First-principles data

We ran evGW0 on cubic ordered In₁.₅Ga₀.₅O₃ (space group Ia3̄) and found that its theoretical band gap is 3.29 eV.

When monoclinic K₃TiS₃ (space group C2/m) is calculated with DFT-r2SCAN, the volume is 28.9 Å³/atom.

When orthorhombic Mg₂SnSe₄ (space group Pnma) is calculated with derived from HSE06, and from the study of doping limits (r2SCAN+rVV10, against HSE06's band edges), the span between the two doping limits is 1.45 eV.

We ran DFT-HSE06 on MoHg8As7P8 (space group P1) and found that its theoretical least direct gap is 0.43 eV.

When rhombohedral HgInAsSe (space group R3m) is calculated with HSE06 with spin-orbit coupling where it matters, at 300 K, the density-of-states mass of the holes in HSE06 is 0.33 mₑ.

When the (100) facet of cubic CoNi₃Si₈ (space group Pm3̄m) (nonmagnetic calculation) is calculated with RPBE, the work function is 4.47 eV.

When monoclinic CaSn₃S₄ (space group Pm) is calculated with DD-RSH-CAM with spin-orbit coupling, the theoretical band gap is 0.58 eV.

When the neutral germanium vacancy (V(Ge)) in orthorhombic InGe₂Te₃ (space group Immm) (Ge-rich chemical potentials) is calculated with r2SCAN+rVV10, the formation energy is -0.50 eV.

When orthorhombic Ca₂BiO₂(AsO₄) (space group Cmc2₁) is calculated with r2SCANh, the formation energy is -2.30 eV/atom.

When tetragonal Cu₈Be₁₅Ga₈SnTe₃₂ (space group P4̄) is calculated with HSEsol, the volume is 24.8 Å³/atom.

We ran DFT-r2SCAN on the scandium self-interstitial (Scᵢ) in monoclinic Sc₅S₇ (space group C2/m) (remark: with the framework broken) and found that its binding energy of one added Sc atom is -0.61 eV.

When the (001) facet of monoclinic Fe₃Ni₆Ga (space group P2₁/m) is calculated with DFT-r2SCAN, the surface energy is 2.26 J/m2.

When cubic Hf₃InN (space group Pm3̄m) is calculated with r2SCAN+rVV10, the formation energy is -0.84 eV/atom.

When monoclinic Ca₃Ga₂O₆ (space group P2₁/c) is calculated with DFT-PBEsol, the volume is 15.0 Å³/atom.

When triclinic Fe₇Ti₅O₁₈ (space group P1) is calculated with r2SCAN+U, the volume is 10.5 Å³/atom.

When Ti2Sn (space group P-62m) is calculated with DFT-r2SCAN, the density is 6.24 g/cm³, the energy above competing phases is 89 meV/atom, the cohesive energy is 4.50 eV/atom and the states at Fermi level is 0.65 per eV per atom.